First-principles data

According to RPBE//r²SCAN+rVV10, the etch step (*O)3SiF + COF2(g) → (*O)2SiF2 + *OCOF (COF2 breaking the Si-O back bond) on (101)-oriented SiO₂ in the alpha-cristobalite phase with 4.9 surface F atoms per nm² (supercell cross-section 1.63 nm²) (remark: not checked against measurements) has an initial-state adsorption energy E_ad (negative for binding) of 0.12 eV, a reaction energy ΔE_r (product relative to isolated reactants) of 1.12 eV and a net energy change from non-interacting reactants to product at the preferred site among those tested of 1.06 eV.